Computed values

Mn2P2As3BrCl2 (space group Cm) by vdW-DF-cx (remark: doubtful: it includes the strain energy of another functional's geometry) => E_mix (ref. Mn2P2As3Cl3 and Mn2P2As3Br3, both P31m) 1.226 meV per atom